Relaxed structures from a DFT study of dicobalt hexacarbonyl tert-butylacetylene adsorbed on β-Si3N4(0001) with 6.0 OH and 6.0 NH per nm²

They can include metastable forms and reference structures, such as a clean host or a free molecule. Learned potentials proposed many of the starting structures, and made any amorphous part.

A slab (C12Co2H46N60O15Si45), relaxed in r2SCAN+rVV10 with the first 60 atoms held:
180
Lattice="13.1581 0 0 -6.5791 11.3953 0 0 0 32" pbc="T T F"
H 10.907 0.976 5
H 6.859 1.361 5
H 1.971 1.461 5
H 4.328 4.775 5
H 0.28 5.159 5
H 8.55 5.26 5
H -2.251 8.573 5
H 6.859 8.957 5
H 1.971 9.058 5
H 4.546 1.866 5.36
H -0.657 2.727 5.36
H 9.268 3.005 5.359
H -2.033 5.664 5.36
H 5.922 6.525 5.36
H 2.689 6.803 5.359
H 4.546 9.463 5.36
H -0.657 10.323 5.36
H -3.89 10.602 5.359
N 8.772 0 6.197
Si 10.487 0.212 6.197
Si 7.731 1.379 6.197
Si 1.52 2.207 6.197
N -0.203 2.392 6.197
N 4.609 2.426 6.197
N 8.752 2.779 6.197
N 2.193 3.798 6.197
Si 3.908 4.011 6.197
Si 1.152 5.177 6.197
Si 8.099 6.006 6.197
N -1.97 6.225 6.197
N 6.376 6.191 6.197
N 2.173 6.577 6.197
N -4.386 7.597 6.197
Si -2.672 7.809 6.197
Si 7.731 8.975 6.197
Si 1.52 9.804 6.197
N -0.203 9.989 6.197
N 4.609 10.023 6.197
N -4.406 10.375 6.197
N 4.386 0 7.649
N 10.985 1.02 7.649
N 1.97 1.372 7.649
N 6.782 1.406 7.649
Si 5.059 1.591 7.649
Si -1.152 2.42 7.649
Si 9.251 3.586 7.649
N -2.193 3.799 7.649
N 4.406 4.818 7.649
N 0.203 5.205 7.649
N 8.549 5.171 7.649
Si -1.52 5.389 7.649
Si 5.427 6.218 7.649
Si 2.672 7.384 7.649
N 4.386 7.597 7.649
N -2.173 8.617 7.649
N 1.97 8.969 7.649
N 6.782 9.003 7.649
Si 5.059 9.188 7.649
Si -1.152 10.017 7.649
Si -3.908 11.183 7.649
N 8.772 0 9.119
Si 10.493 0.198 9.099
Si 7.741 1.391 9.098
Si 1.504 2.209 9.098
N -0.222 2.398 9.101
N 4.613 2.407 9.099
N 8.766 2.792 9.101
N 2.193 3.798 9.121
Si 3.914 3.995 9.095
Si 1.162 5.19 9.095
Si 8.084 6.009 9.098
N -1.966 6.207 9.1
N 6.358 6.196 9.101
N 2.188 6.589 9.101
N -4.387 7.598 9.116
Si -2.668 7.796 9.098
Si 7.738 8.988 9.099
Si 1.505 9.806 9.098
N -0.221 9.992 9.1
N 4.614 10.005 9.101
N -4.394 10.389 9.1
N 1.943 1.375 10.55
N 6.8 1.427 10.549
N 4.417 4.793 10.544
N 0.219 5.226 10.544
N 8.522 5.177 10.549
N -2.167 8.592 10.549
N 1.946 8.975 10.548
N 10.995 0.993 10.551
Si 5.081 1.581 10.56
Si -1.168 2.405 10.563
Si 9.241 3.606 10.567
Si -1.503 5.388 10.565
Si 5.417 6.205 10.567
Si 2.666 7.406 10.564
N 6.799 9.027 10.551
Si 5.078 9.185 10.568
Si -1.163 9.998 10.565
Si -3.913 11.199 10.564
N -2.194 3.8 10.666
N 4.387 7.596 10.664
N -2.193 11.392 10.66
Si 10.47 0.221 12.021
Si 7.728 1.358 12.019
Si 1.534 2.215 12.012
N -0.168 2.419 11.969
N 4.565 2.438 11.963
N 8.751 2.734 11.969
Si 3.895 4.014 12.002
Si 1.151 5.158 12.004
Si 8.117 6.019 12.017
N -2.002 6.25 11.974
N 6.412 6.212 11.975
N 2.176 6.533 11.971
Si -2.689 7.823 12.017
Si 7.731 8.959 12.018
Si 1.536 9.817 12.015
N -0.163 10.009 11.961
N 4.568 10.041 11.973
N -4.403 10.338 11.973
N 8.773 0.002 12.146
N 2.194 3.798 12.145
N -4.386 7.6 12.127
H 4.11 1.818 12.633
H 9.512 2.658 12.643
H -0.473 3.136 12.626
H -2.469 5.631 12.637
H 2.947 6.444 12.634
H 4.123 9.418 12.649
H -3.635 10.247 12.638
H 6.099 6.909 12.653
H -0.499 10.667 12.662
H 11.847 1.399 13.245
H 1.868 8.039 13.235
H 1.872 0.455 13.282
O 10.929 1.092 13.323
O 6.753 1.322 13.326
O 2.055 1.407 13.334
H 6.03 1.966 13.262
H 8.43 4.266 13.305
O 4.351 4.871 13.308
O 0.166 5.096 13.305
H 5.268 5.189 13.253
O 8.661 5.206 13.322
H -0.549 5.752 13.257
O -2.275 8.688 13.336
O 6.772 8.908 13.332
O 2.056 8.988 13.319
H 6.033 9.532 13.299
H -1.333 8.879 13.418
H 2.225 4.072 14.591
O 4.343 7.527 14.774
O 0.029 7.465 15.283
C 3.576 7.001 15.444
H -0.636 3.78 15.559
C 2.283 4.412 15.611
O 6.145 4.981 15.783
C 0.932 6.935 15.752
C 5.159 4.663 16.269
Co 2.349 6.173 16.429
O 3.958 1.328 16.453
H 0.805 1.849 16.47
C -0.775 4.115 16.588
H -0.957 5.191 16.576
C 3.815 2.435 16.699
C 1.666 4.355 16.796
H -1.661 3.628 17
Co 3.617 4.148 16.991
C 0.451 3.767 17.447
C 0.621 2.24 17.474
H -0.288 1.778 17.863
H 1.454 1.952 18.116
C 2.39 6.897 18.058
C 3.805 4.279 18.764
C 0.254 4.292 18.867
H 0.105 5.373 18.865
O 2.422 7.347 19.107
H -0.626 3.83 19.319
H 1.116 4.066 19.496
O 3.921 4.348 19.898

A slab (C12Co2H46N60O15Si45), relaxed in r2SCAN+rVV10 with the first 60 atoms held:
180
Lattice="13.1581 0 0 -6.5791 11.3953 0 0 0 32" pbc="T T F"
H 10.907 0.976 5
H 6.859 1.361 5
H 1.971 1.461 5
H 4.328 4.775 5
H 0.28 5.159 5
H 8.55 5.26 5
H -2.251 8.573 5
H 6.859 8.957 5
H 1.971 9.058 5
H 4.546 1.866 5.36
H -0.657 2.727 5.36
H 9.268 3.005 5.359
H -2.033 5.664 5.36
H 5.922 6.525 5.36
H 2.689 6.803 5.359
H 4.546 9.463 5.36
H -0.657 10.323 5.36
H -3.89 10.602 5.359
N 8.772 0 6.197
Si 10.487 0.212 6.197
Si 7.731 1.379 6.197
Si 1.52 2.207 6.197
N -0.203 2.392 6.197
N 4.609 2.426 6.197
N 8.752 2.779 6.197
N 2.193 3.798 6.197
Si 3.908 4.011 6.197
Si 1.152 5.177 6.197
Si 8.099 6.006 6.197
N -1.97 6.225 6.197
N 6.376 6.191 6.197
N 2.173 6.577 6.197
N -4.386 7.597 6.197
Si -2.672 7.809 6.197
Si 7.731 8.975 6.197
Si 1.52 9.804 6.197
N -0.203 9.989 6.197
N 4.609 10.023 6.197
N -4.406 10.375 6.197
N 4.386 0 7.649
N 10.985 1.02 7.649
N 1.97 1.372 7.649
N 6.782 1.406 7.649
Si 5.059 1.591 7.649
Si -1.152 2.42 7.649
Si 9.251 3.586 7.649
N -2.193 3.799 7.649
N 4.406 4.818 7.649
N 0.203 5.205 7.649
N 8.549 5.171 7.649
Si -1.52 5.389 7.649
Si 5.427 6.218 7.649
Si 2.672 7.384 7.649
N 4.386 7.597 7.649
N -2.173 8.617 7.649
N 1.97 8.969 7.649
N 6.782 9.003 7.649
Si 5.059 9.188 7.649
Si -1.152 10.017 7.649
Si -3.908 11.183 7.649
N 8.772 0 9.119
Si 10.492 0.198 9.099
Si 7.741 1.391 9.099
Si 1.504 2.209 9.098
N -0.221 2.397 9.101
N 4.613 2.406 9.1
N 8.767 2.792 9.101
N 2.194 3.798 9.12
Si 3.915 3.994 9.094
Si 1.162 5.189 9.095
Si 8.084 6.008 9.098
N -1.966 6.207 9.101
N 6.359 6.198 9.1
N 2.187 6.59 9.101
N -4.387 7.597 9.116
Si -2.667 7.796 9.099
Si 7.739 8.987 9.099
Si 1.504 9.807 9.098
N -0.221 9.992 9.1
N 4.614 10.006 9.101
N -4.394 10.388 9.1
N 1.946 1.375 10.549
N 6.801 1.428 10.55
N 4.421 4.793 10.542
N 0.221 5.225 10.544
N 1.946 8.975 10.548
N 6.798 9.025 10.55
N 10.995 0.994 10.551
Si 5.081 1.579 10.559
Si -1.166 2.405 10.565
Si 9.243 3.605 10.567
N 8.519 5.175 10.551
Si -1.501 5.388 10.568
Si 5.416 6.208 10.562
Si 2.665 7.406 10.564
N -2.168 8.591 10.55
Si 5.078 9.187 10.567
Si -1.163 9.995 10.567
Si -3.913 11.198 10.565
N -2.193 3.8 10.667
N 4.385 7.598 10.663
N -2.192 11.39 10.662
Si 10.47 0.222 12.02
Si 7.729 1.358 12.02
Si 1.537 2.215 12.012
N -0.165 2.417 11.969
N 4.567 2.436 11.963
N 8.754 2.734 11.971
Si 3.9 4.013 11.999
Si 1.153 5.157 12.004
Si 8.114 6.018 12.018
N -2.003 6.25 11.975
N 6.407 6.22 11.975
N 2.175 6.533 11.97
Si -2.691 7.82 12.019
Si 7.73 8.959 12.017
Si 1.538 9.817 12.016
N -0.162 10.005 11.963
N 4.569 10.042 11.972
N -4.405 10.337 11.973
N 8.773 0.003 12.145
N 2.2 3.798 12.141
N 8.769 7.598 12.128
H 4.107 1.815 12.628
H 9.519 2.651 12.64
H -0.472 3.125 12.635
H 2.944 6.45 12.636
H 6.107 6.94 12.635
H 4.123 9.42 12.648
H -3.64 10.25 12.641
H -2.447 5.631 12.654
H -0.499 10.663 12.664
H 5.278 5.232 13.174
H 1.86 0.463 13.3
O 10.924 1.092 13.325
O 6.752 1.326 13.327
O 2.062 1.411 13.335
H 11.844 1.392 13.264
H 6.029 1.969 13.254
H 8.443 4.249 13.275
O 4.379 4.874 13.297
O 0.178 5.08 13.309
O 8.637 5.198 13.326
H -0.528 5.744 13.306
H 1.861 8.047 13.257
O -2.279 8.688 13.337
O 6.767 8.901 13.33
O 2.065 8.993 13.322
H 6.037 9.536 13.304
H -1.335 8.87 13.423
H 2.285 4.06 14.526
O 4.34 7.437 14.88
O 0.03 7.472 15.276
H 4.424 2.272 15.523
C 3.561 6.888 15.519
C 2.328 4.359 15.558
H 5.491 4.59 15.577
O -1.467 4.587 15.845
C 0.919 6.931 15.758
C -0.454 4.382 16.334
Co 2.318 6.087 16.45
C 4.465 2.256 16.616
C 3.061 4.268 16.673
C 5.517 4.521 16.666
O 0.942 1.139 16.798
H 5.417 1.816 16.921
C 1.036 2.273 16.916
H 3.664 1.612 16.979
Co 1.141 4.012 17.044
H 6.459 4.056 16.963
H 5.489 5.531 17.08
C 4.343 3.678 17.185
C 2.606 6.754 18.081
C 4.377 3.635 18.711
C 1.031 4.254 18.81
H 3.587 2.993 19.102
H 5.336 3.24 19.052
H 4.251 4.633 19.136
O 2.808 7.174 19.124
O 0.975 4.416 19.939
